crystal & space group & method & remark & excess enthalpy over a mechanical mixture of Fd$\bar{3}$m RbVN$_2$ and Fd$\bar{3}$m CsVN$_2$ [meV per atom] \\
\hline
CsRbV$_2$N$_4$ & F$\bar{4}$3m, cubic & GGA-PBEsol & doubtful: the cell and its end members may not have kept one structure & -1.269 \\